Q: What does ωB97M-V/SMD//B3LYP-D4 give for the aqueous cleavage of the Al-N bond of AlF2(H2O)-NHAl(OH)2(H2O) (a cluster model of AlN) by HF2⁻ (3 further explicit waters, etchant at 1 mol/L, a path on which the metal first binds the new group) (remark: this method missed its lab check; the metal has fewer neighbors than in many solids, so may react far more easily than its film; the metal may hold too few waters; ωB97M-V's barriers on metals are below measured ones; forms with a further bridge, which can be much lower, were left out)?
A: The gas-phase electronic part of the Gibbs energy barrier at 25 °C is 21.9 kJ/mol, the continuum solvation part of the Gibbs energy barrier at 25 °C is 22.8 kJ/mol, the zero-point part of the Gibbs energy barrier at 25 °C is -7.0 kJ/mol, the thermal enthalpy part of the Gibbs energy barrier at 25 °C is 1.5 kJ/mol and the entropic (-TΔS) part of the Gibbs energy barrier at 25 °C is -3.8 kJ/mol.

Q: What does ωB97M-V/SMD//B3LYP-D4 give for HF/H3PO4 etching of the Si–O bond of Si(OH)2–O in the cyclic cluster Si(OH)2O(SiH2O) modelling strained SiO2, in aqueous solution (3 further explicit waters, etchant at 1 mol/L, its parts already together, associative path) (remark: this method missed its lab check)?
A: The gas-phase electronic part of the Gibbs energy barrier at 25 °C is -97.6 kJ/mol, the continuum solvation part of the Gibbs energy barrier at 25 °C is 63.7 kJ/mol, the zero-point part of the Gibbs energy barrier at 25 °C is 1.6 kJ/mol, the thermal enthalpy part of the Gibbs energy barrier at 25 °C is -0.7 kJ/mol and the entropic (-TΔS) part of the Gibbs energy barrier at 25 °C is 55.4 kJ/mol.

Task: estimate the ωB97M-V/SMD//B3LYP-D4 result for H3PO4-mediated Y–O bond scission in the Y2O3 model cluster Y(OH)F(H2O)-OY(OH)2(H2O) in water (3 further explicit waters, etchant at 1 mol/L, a path on which the metal first binds the new group) (remark: this method missed its lab check; the vibrations don't confirm a saddle; the metal has fewer neighbors than in many solids, so may react far more easily than its film; the metal may hold too few waters; ωB97M-V's barriers on metals are below measured ones; forms with a further bridge, which can be much lower, were left out).
Answer: gas-phase electronic part of the Gibbs energy barrier at 25 °C 155.9 kJ/mol, continuum solvation part of the Gibbs energy barrier at 25 °C -129.2 kJ/mol, zero-point part of the Gibbs energy barrier at 25 °C 7.9 kJ/mol, thermal enthalpy part of the Gibbs energy barrier at 25 °C -5.1 kJ/mol and entropic (-TΔS) part of the Gibbs energy barrier at 25 °C 11.2 kJ/mol

Task: estimate the ωB97M-V/SMD//B3LYP-D4 result for HBr-mediated Al–P bond scission in the AlP model cluster AlCl2(H2O)-PH2 in water (3 further explicit waters, etchant at 1 mol/L, its parts already together, a path on which the metal first binds the new group) (remark: this method missed its lab check; the metal has fewer neighbors than in many solids, so may react far more easily than its film; the metal may hold too few waters; ωB97M-V's barriers on metals are below measured ones).
Answer: gas-phase electronic part of the Gibbs energy barrier at 25 °C 46.7 kJ/mol, continuum solvation part of the Gibbs energy barrier at 25 °C -6.4 kJ/mol, zero-point part of the Gibbs energy barrier at 25 °C 2.5 kJ/mol, thermal enthalpy part of the Gibbs energy barrier at 25 °C -2.0 kJ/mol and entropic (-TΔS) part of the Gibbs energy barrier at 25 °C 4.2 kJ/mol

Task: estimate the ωB97M-V/SMD//B3LYP-D4 result for the breaking of the Hf-O bond in a cluster model of HfO2, Hf(OH)3-OHf(OH)3, on reaction with OH⁻ in the aqueous phase (6 further explicit waters, etchant at 1 mol/L, hydrolysis) (remark: this method missed its lab check; the metal has fewer neighbors than in many solids, so may react far more easily than its film; the metal may hold too few waters; ωB97M-V's barriers on metals are below measured ones; forms with a further bridge, which can be much lower, were left out).
Answer: gas-phase electronic part of the Gibbs energy barrier at 25 °C 27.3 kJ/mol, continuum solvation part of the Gibbs energy barrier at 25 °C 22.9 kJ/mol, zero-point part of the Gibbs energy barrier at 25 °C -1.0 kJ/mol, thermal enthalpy part of the Gibbs energy barrier at 25 °C -2.1 kJ/mol and entropic (-TΔS) part of the Gibbs energy barrier at 25 °C 3.9 kJ/mol

Task: estimate the ωB97M-V/SMD//B3LYP-D4 result for the breaking of the Sn-O bond in a cluster model of SnO2, Sn(OH)3-OSn(OH)3, on reaction with OH⁻ in the aqueous phase (4 further explicit waters, etchant at 1 mol/L, hydrolysis) (remark: this method missed its lab check; the metal has fewer neighbors than in many solids, so may react far more easily than its film; the metal may hold too few waters; ωB97M-V's barriers on metals are below measured ones; forms with a further bridge, which can be much lower, were left out).
Answer: gas-phase electronic part of the Gibbs energy barrier at 25 °C 69.9 kJ/mol, continuum solvation part of the Gibbs energy barrier at 25 °C -19.4 kJ/mol, zero-point part of the Gibbs energy barrier at 25 °C -4.0 kJ/mol, thermal enthalpy part of the Gibbs energy barrier at 25 °C 0.0 kJ/mol and entropic (-TΔS) part of the Gibbs energy barrier at 25 °C -1.2 kJ/mol

Task: estimate the ωB97M-V/SMD//B3LYP-D4 result for cleavage of Ge–O in Ge(GeH3)(OH)2–OGeH3 by OH⁻ (aq.), native Ge oxide cluster model (3 further explicit waters, etchant at 1 mol/L, associative path) (remark: this method missed its lab check).
Answer: gas-phase electronic part of the Gibbs energy barrier at 25 °C -131.3 kJ/mol, continuum solvation part of the Gibbs energy barrier at 25 °C 84.7 kJ/mol, zero-point part of the Gibbs energy barrier at 25 °C 15.9 kJ/mol, thermal enthalpy part of the Gibbs energy barrier at 25 °C -5.4 kJ/mol and entropic (-TΔS) part of the Gibbs energy barrier at 25 °C 68.8 kJ/mol

Q: What does ωB97M-V/SMD//B3LYP-D4 give for the Zn(OH)(H2O)2-OGa(OH)2(H2O) + HF2⁻ reaction in water (Zn-O cleavage, cluster model of In, Ga, Zn or Sn oxide, e.g. IGZO, ITO) (3 further explicit waters, etchant at 1 mol/L, a path on which the metal first binds the new group) (remark: this method missed its lab check; another path, with a much lower barrier, may be taken instead; rough, as its top isn't a saddle; the metal has fewer neighbors than in many solids, so may react far more easily than its film; the metal may hold too few waters; ωB97M-V's barriers on metals are below measured ones; forms with a further bridge, which can be much lower, were left out)?
A: The gas-phase electronic part of the Gibbs energy barrier at 25 °C is 4.4 kJ/mol, the continuum solvation part of the Gibbs energy barrier at 25 °C is 3.1 kJ/mol, the zero-point part of the Gibbs energy barrier at 25 °C is 10.1 kJ/mol, the thermal enthalpy part of the Gibbs energy barrier at 25 °C is -6.2 kJ/mol and the entropic (-TΔS) part of the Gibbs energy barrier at 25 °C is 13.0 kJ/mol.

Task: estimate the ωB97M-V/SMD//B3LYP-D4 result for aqueous Hf–N bond cleavage by H2O2 (O–O bond intact) in the HfF3-NHHf(OH)3 cluster model of an oxidized hafnium nitride surface (3 further explicit waters, etchant at 1 mol/L, a path on which the metal first binds the new group) (remark: this method missed its lab check; the metal has fewer neighbors than in many solids, so may react far more easily than its film; the metal may hold too few waters; ωB97M-V's barriers on metals are below measured ones; forms with a further bridge, which can be much lower, were left out).
Answer: gas-phase electronic part of the Gibbs energy barrier at 25 °C 133.9 kJ/mol, continuum solvation part of the Gibbs energy barrier at 25 °C -55.3 kJ/mol, zero-point part of the Gibbs energy barrier at 25 °C -6.1 kJ/mol, thermal enthalpy part of the Gibbs energy barrier at 25 °C -1.3 kJ/mol and entropic (-TΔS) part of the Gibbs energy barrier at 25 °C 1.9 kJ/mol

Q: What does ωB97M-V/SMD//B3LYP-D4 give for H3O⁺-assisted hydrolysis of Si(OH)3–OSi(OH)3 (a cluster mimicking SiO2) at the Si–O bond in water (6 further explicit waters, etchant at 1 mol/L, associative path) (remark: this method missed its lab check; a lower path may exist; probably too high, as the hydronium must stay beside the bond)?
A: The gas-phase electronic part of the Gibbs energy barrier at 25 °C is -8.2 kJ/mol, the continuum solvation part of the Gibbs energy barrier at 25 °C is 17.9 kJ/mol, the zero-point part of the Gibbs energy barrier at 25 °C is 7.1 kJ/mol, the thermal enthalpy part of the Gibbs energy barrier at 25 °C is -3.7 kJ/mol and the entropic (-TΔS) part of the Gibbs energy barrier at 25 °C is 62.7 kJ/mol.

Q: What does ωB97M-V/SMD//B3LYP-D4 give for the breaking of the Mo-O bond in a cluster model of MoO3, MoO2(OH)-OMoO2OH, on reaction with OH⁻ in the aqueous phase (no further explicit waters, etchant at 1 mol/L, hydrolysis) (remark: this method missed its lab check; the metal has fewer neighbors than in many solids, so may react far more easily than its film; the metal may hold too few waters; with so few waters the barrier may be far off; ωB97M-V's barriers on metals are below measured ones; forms with a further bridge, which can be much lower, were left out)?
A: The gas-phase electronic part of the Gibbs energy barrier at 25 °C is -2.8 kJ/mol, the continuum solvation part of the Gibbs energy barrier at 25 °C is 24.6 kJ/mol, the zero-point part of the Gibbs energy barrier at 25 °C is -4.1 kJ/mol, the thermal enthalpy part of the Gibbs energy barrier at 25 °C is -1.6 kJ/mol and the entropic (-TΔS) part of the Gibbs energy barrier at 25 °C is 3.3 kJ/mol.

Q: What does ωB97M-V/SMD//B3LYP-D4 give for the aqueous oxidation of the Si-As bond of SiF3-AsH2 (a cluster model of arsenic-doped silicon) by peracetic acid (3 further explicit waters, etchant at 1 mol/L, multistep oxidation) (remark: this method missed its lab check)?
A: The gas-phase electronic part of the Gibbs energy barrier at 25 °C is 16.0 kJ/mol, the continuum solvation part of the Gibbs energy barrier at 25 °C is -6.8 kJ/mol, the zero-point part of the Gibbs energy barrier at 25 °C is 3.4 kJ/mol, the thermal enthalpy part of the Gibbs energy barrier at 25 °C is -0.9 kJ/mol and the entropic (-TΔS) part of the Gibbs energy barrier at 25 °C is 56.8 kJ/mol.

Q: What does ωB97M-V/SMD//B3LYP-D4 give for the aqueous oxidation of the Si-H bond of Si-H at a corner of a ten-atom cage cut from silicon and capped with H, as on a (111) face (a cluster model of silicon) by H2O2 with HF (3 further explicit waters, etchant at 1 mol/L, its parts already together, one-step oxidation) (remark: this method missed its lab check)?
A: The gas-phase electronic part of the Gibbs energy barrier at 25 °C is 94.0 kJ/mol, the continuum solvation part of the Gibbs energy barrier at 25 °C is 2.3 kJ/mol, the zero-point part of the Gibbs energy barrier at 25 °C is -4.2 kJ/mol, the thermal enthalpy part of the Gibbs energy barrier at 25 °C is 2.2 kJ/mol and the entropic (-TΔS) part of the Gibbs energy barrier at 25 °C is 50.5 kJ/mol.

Task: estimate the ωB97M-V/SMD//B3LYP-D4 result for the aqueous oxidation of the Si-Si bond of Si(SiH3)2F-SiH3 (a cluster model of silicon) by H2SO5 (3 further explicit waters, etchant at 1 mol/L, its parts already together, multistep oxidation) (remark: this method missed its lab check).
Answer: gas-phase electronic part of the Gibbs energy barrier at 25 °C 179.2 kJ/mol, continuum solvation part of the Gibbs energy barrier at 25 °C -132.6 kJ/mol, zero-point part of the Gibbs energy barrier at 25 °C 1.0 kJ/mol, thermal enthalpy part of the Gibbs energy barrier at 25 °C -0.1 kJ/mol and entropic (-TΔS) part of the Gibbs energy barrier at 25 °C 55.6 kJ/mol

Task: estimate the ωB97M-V/SMD//B3LYP-D4 result for the Ge-Ge bond scission of the Ge model cluster GeH2(OH)-GeH3 by H3O⁺-mediated acid hydrolysis in water (3 further explicit waters, etchant at 1 mol/L, direct path with no adduct) (remark: this method missed its lab check; probably too high, as the hydronium must stay beside the bond; ωB97M-V's barriers for Ge and SiGe are far above those from measured etch rates).
Answer: gas-phase electronic part of the Gibbs energy barrier at 25 °C 224.8 kJ/mol, continuum solvation part of the Gibbs energy barrier at 25 °C -94.8 kJ/mol, zero-point part of the Gibbs energy barrier at 25 °C -2.0 kJ/mol, thermal enthalpy part of the Gibbs energy barrier at 25 °C -2.7 kJ/mol and entropic (-TΔS) part of the Gibbs energy barrier at 25 °C 55.4 kJ/mol

Task: estimate the ωB97M-V/SMD//B3LYP-D4 result for the Si–Si oxidation reaction between the ClO⁻ anion and the Si(SiH3)2F–SiH3 molecular cluster model of silicon in water (3 further explicit waters, etchant at 1 mol/L, multistep oxidation) (remark: this method missed its lab check; rough, as its top isn't a saddle; only the oxidant's O transfer was searched, and its Cl transfer may be much faster).
Answer: gas-phase electronic part of the Gibbs energy barrier at 25 °C -88.0 kJ/mol, continuum solvation part of the Gibbs energy barrier at 25 °C 53.9 kJ/mol, zero-point part of the Gibbs energy barrier at 25 °C 9.9 kJ/mol, thermal enthalpy part of the Gibbs energy barrier at 25 °C -2.6 kJ/mol and entropic (-TΔS) part of the Gibbs energy barrier at 25 °C 60.4 kJ/mol